Simulation summary

- Na2ZrCl6 (space group R-3), sheet, 3 layers: HSEsol theoretical smallest valence-to-conduction band gap at the same k-point 5.040 eV, orientationally averaged effective hole mass (harmonic average) 6.922 m₀
- SnPb2STe2(11-20) surface (space group P-3m1, #164), d_slab = 4.4 Å: GGA-PBEsol theoretical smallest valence-to-conduction band gap at the same k-point 1.182 eV